NaLiSn₂F₆ [#146] / DFT (r2SCAN) (remark: doubtful) / C13: 11.55 GPa / C33: 30.92 GPa / C44: 8.51 GPa / Poisson's ratio (Hill): 0.324 / longitudinal wave velocity of the polycrystalline aggregate: 2.930 km/s / polycrystalline transverse sound velocity: 1.495 km/s